Simulation summary

ωB97M-V/SMD//B3LYP-D4 gives the first transition state in the aqueous cleavage of the Si-N bond of Si(OSiH3)2(NH2)-NHSiH3 (a cluster model of silicon oxynitride) by HF2⁻ with NH4⁺ (3 further explicit waters, etchant at 1 mol/L, its parts already together, associative path; at this point: Si-F forms) a Si-N Wiberg bond order (bond to the leaving group) of 0.84, a net atomic charge of the silicon centre from intrinsic atomic orbitals of 1.86 e, an intrinsic atomic orbital (IAO) charge of the departing nitrogen of -1.18 e and a WBI of the forming Si–F bond of 0.14.
ωB97M-V/SMD//B3LYP-D4 gives the intermediate in the aqueous cleavage of the Si-N bond of Si(CH3)2(NH2)-NHSiH3 (a cluster model of SiCN) by F⁻ with NH4⁺ (3 further explicit waters, etchant at 1 mol/L, its parts already together, associative path; at this point: adduct) a Si-N Wiberg bond order (bond to the leaving group) of 0.30, a net atomic charge of the silicon centre from intrinsic atomic orbitals of 1.64 e, an intrinsic atomic orbital (IAO) charge of the departing nitrogen of -0.97 e and a Si–F Wiberg index for the newly created bond of 0.47.
ωB97M-V/SMD//B3LYP-D4 predicts that the intermediate in the aqueous cleavage of the Si-N bond of Si(CH3)2(NH2)-NHSiH3 (a cluster model of SiCN) by water (helped by NH3) (3 further explicit waters, etchant at 1 mol/L, associative path; at this point: adduct) has a Si-N Wiberg bond order (bond to the leaving group) of 0.77, a net atomic charge of the silicon centre from intrinsic atomic orbitals of 1.59 e, an intrinsic atomic orbital (IAO) charge of the departing nitrogen of -1.17 e and a Si–O Wiberg index for the newly created bond of 0.56.
ωB97M-V/SMD//B3LYP-D4 gives the second intermediate of Si–N bond scission in Si(NHSiH3)2F–NHSiH3 (silicon nitride cluster model) by HF plus H3O⁺ in aqueous solution (3 further explicit waters, etchant at 1 mol/L, its parts already together, associative path; at this point: adduct) a Si-N Wiberg bond order (bond to the leaving group) of 0.56 and an intrinsic atomic orbital (IAO) charge of the departing nitrogen of -0.95 e.
ωB97M-V/SMD//B3LYP-D4 gives the fourth transition state in the aqueous cleavage of the Si-N bond of Si(CH3)(NH2)2-NHSiH3 (a cluster model of SiCN) by HF2⁻ with NH4⁺ (3 further explicit waters, etchant at 1 mol/L, its parts already together, associative path; at this point: H transfer) a Si-N Wiberg bond order (bond to the leaving group) of 0.51, a net atomic charge of the silicon centre from intrinsic atomic orbitals of 1.74 e and an intrinsic atomic orbital (IAO) charge of the departing nitrogen of -1.04 e.
ωB97M-V/SMD//B3LYP-D4 gives the fourth transition state in the aqueous cleavage of the Si-N bond of SiF3-NHSi(CH3)3 (a cluster model of SiCN) by HF2⁻ (3 further explicit waters, etchant at 1 mol/L, associative path; at this point: Si-N breaks and H transfer) a Si-N Wiberg bond order (bond to the leaving group) of 0.04, a net atomic charge of the silicon centre from intrinsic atomic orbitals of 2.04 e and an intrinsic atomic orbital (IAO) charge of the departing nitrogen of -1.01 e.
ωB97M-V/SMD//B3LYP-D4 predicts that the second intermediate in the aqueous cleavage of the Si-N bond of Si(NH2)3-N(SiH3)2 (a cluster model of silicon nitride) by water (helped by acetic acid) (3 further explicit waters, etchant at 1 mol/L, associative path; at this point: adduct) has a Si-N Wiberg bond order (bond to the leaving group) of 0.65, a net atomic charge of the silicon centre from intrinsic atomic orbitals of 1.71 e, an intrinsic atomic orbital (IAO) charge of the departing nitrogen of -1.33 e and a Si–O Wiberg index for the newly created bond of 0.55.
ωB97M-V/SMD//B3LYP-D4 gives the first transition state in the aqueous cleavage of the Si-N bond of Si(OH)3-N(CH3)SiH3 (a cluster model of SiCN) by H3PO4 (3 further explicit waters, etchant at 1 mol/L, associative path; at this point: Si-O forms) a Si-N Wiberg bond order (bond to the leaving group) of 0.51, a net atomic charge of the silicon centre from intrinsic atomic orbitals of 1.87 e, an intrinsic atomic orbital (IAO) charge of the departing nitrogen of -0.79 e and a WBI of the forming Si–O bond of 0.16.
ωB97M-V/SMD//B3LYP-D4 predicts that the fifth transition state in the aqueous cleavage of the Si-N bond of Si(NH2)F2-N(SiH3)2 (a cluster model of silicon nitride) by HF with HCl (3 further explicit waters, etchant at 1 mol/L, its parts already together, associative path; at this point: Si-N breaks) (remark: a structure keeps a stray imaginary mode) has a Si-N Wiberg bond order (bond to the leaving group) of 0.09, a net atomic charge of the silicon centre from intrinsic atomic orbitals of 1.99 e and an intrinsic atomic orbital (IAO) charge of the departing nitrogen of -1.16 e.
ωB97M-V/SMD//B3LYP-D4 predicts that INT2 for aqueous H3PO4-assisted Si–N hydrolysis of the Si3N4 model cluster Si(OH)3-NHSiF3 (3 further explicit waters, etchant at 1 mol/L, associative path; at this point: adduct) has a Si-N Wiberg bond order (bond to the leaving group) of 0.32, a net atomic charge of the silicon centre from intrinsic atomic orbitals of 1.87 e and an intrinsic atomic orbital (IAO) charge of the departing nitrogen of -1.00 e.